Computed values

We ran r2SCAN molecular dynamics on the recoil ejection of F from the surface of hydroxylated monoclinic HfO₂(1̄11) (2.3 terminal and 2.3 bridging OH per nm²) with OH replaced by F at 3.1 per nm² (outward normal impulse on the fluorine atom, bound to the surface via 2 hafnium neighbors and recessed 1.11 Å from the highest atom, recoil energy 8.337 eV, one trajectory in a 1.31 nm² cell at 0 K) (remark: the fragment may still share charge with the slab where its flight was stopped) and found that its F kinetic energy perpendicular to the surface at 5.99 fs is 7.22 eV, its F kinetic energy perpendicular to the surface at 12.68 fs is 5.37 eV, its F kinetic energy perpendicular to the surface at 19.1 fs is 4.12 eV, its F kinetic energy perpendicular to the surface at 27.88 fs is 3.07 eV, its F kinetic energy perpendicular to the surface at 36.88 fs is 2.44 eV and its F kinetic energy perpendicular to the surface at 47.38 fs is 2.02 eV.